Calculated properties

compound  space group  case  method  absorption edge at α = 10 μm⁻¹ [eV]  R at 589 nm [%]  real part of the complex refractive index at 589 nm  k at 589 nm  real part of the complex refractive index at 193 nm  k at 193 nm  observed
rhombohedral CaLa2TiO6  R-3  -  HSE  5.324  12.26  2.077  0.000  2.486  0.805  -
orthorhombic InWN3  Pmc21  biaxial ε∥ = +2%, (001) plane  HSE  2.525  35.51  3.947  0.098  2.057  1.802  -
cubic SnTiF6  Fm-3m  -  GGA-PBEsol  4.246  7.876  1.780  0.000  0.500  0.923  -
trigonal Hf2SnS4Se2  P3m1  biaxial ε∥ = -0.75%, (0001) plane  rev-vdW-DF2  1.695  40.14  3.912  1.419  2.011  2.515  -
InAl2As3  Cc  -  HLE16  2.564  29.48  3.358  0.239  1.402  2.554  -
Ba2CdSe2F2  P-4m2  +1.2% shear strain between [100] and [001]  GGA-PBEsol  3.080  20.63  2.660  0.096  1.603  1.645  -
tetragonal AgAlSe2  P-4m2  biaxially strained by +3% in the (001) plane, cell otherwise fixed  HSEsol  3.352  19.92  2.605  0.130  2.533  1.671  unstrained AgAlSe2 (chalcopyrite, I-42d): refractive index 2.47
tetragonal CsKSe  P4/nmm  -  M08-HX  5.080  8.503  1.823  0.000  2.530  1.362  -
AgGaOS  P21/c  -  r²SCAN  3.223  18.41  2.490  0.162  2.094  1.644  -
monoclinic AuCl3  P21/c  biaxial ε∥ = +1.5%, (001) plane  rev-vdW-DF2  1.546  26.89  2.184  1.346  2.011  0.250  -
rhombohedral Sn2LaTaO6  R-3  -  GGA-PBEsol  2.908  22.52  2.806  0.000  2.024  1.830  -
PbHfS3  R-3  on the lattice of BaHfS3  HSE  2.889  25.26  3.021  0.000  1.734  1.500  -
trigonal InSeBr  P3m1  -  HSE06+D3  3.445  17.48  2.437  0.000  2.648  1.646  -
monoclinic RhSnTe  P21/c  -  r²SCAN  0.983  50.31  4.641  2.353  1.251  2.236  -
Nb2O5  Pnma  -  r²SCAN  4.311  15.15  2.275  0.000  2.077  1.367  Nb2O5 (B, C2/c): refractive index 2.64 (at 632.8 nm)
monoclinic Ag2CdSiS2Se2  C2  -  r2SCANh  3.232  20.71  2.664  0.120  2.148  1.483  -